Computed values

crystal; symmetry; case; functional; remark; surface energy [J/m²]
MgY5Sc4; P4/mmm; (110) surface, 4.9 Å film; HSE06 hybrid DFT; doubtful: it includes the strain energy of another functional's geometry; 0.95
tetragonal Sc₄PdGa₃; #123; (110)-oriented surface, 11.7 Å thin film; optB88-vdW; doubtful: it includes the strain energy of another functional's geometry; 1.34
hexagonal TaZn₃; #194; (0001)-oriented surface, 11.1 Å thin film; HSE06 hybrid DFT; doubtful: it includes the strain energy of another functional's geometry; 1.84
orthorhombic Ca₂PdCuAl₄; #38; (010)-oriented surface, 8.3 Å thin film; DFT (PBEsol); -; 1.32